{"compound": "La10Si8O3", "space_group": "P6/mmm", "method": "r²SCAN", "interband contribution to ε_2 at 0.5 eV": 32, "interband contribution to ε_2 at 0.75 eV": 11, "interband contribution to ε_2 at 1 eV": 12, "interband contribution to ε_2 at 1.25 eV": 13, "interband contribution to ε_2 at 1.5 eV": 15, "interband contribution to ε_2 at 2 eV": 17}